Computed values

compound  symmetry  case  functional  remark  adsorption energy per O atom (against ½ O2, negative if bound, without zero-point energy) [eV]
aluminum (Al)  Fm-3m  free-standing 1.15 nm thick (111) film, slab of 5 atomic layers, ordered O adlayer (7.3 atoms/nm²) on the top surface  RPBE on rescaled r²SCAN geometries  not checked against measurements  -4.17
nickel monosilicide (NiSi)  Pnma  free-standing 1.17 nm thick (010) film, slab of 7 atomic layers, ordered O adlayer (3.5 atoms/nm²) on the top surface  RPBE on rescaled r²SCAN geometries  not checked against measurements  -3.24
titanium disilicide (TiSi2)  Fddd  free-standing 0.64 nm thick (001) film, a < b < c setting, 3 atomic planes, ordered O adatoms on the top face, coverage 5.1 nm⁻²  RPBE on rescaled r²SCAN geometries  not checked against measurements  -3.30
Al3Sc  Pm-3m  free-standing 1.02 nm thick (100) film, 5 atomic layers, both faces Al-terminated, with 6 O atoms/nm² adsorbed in an ordered layer on the top face  PBEsol on rescaled r²SCAN geometries  not checked against measurements  -3.85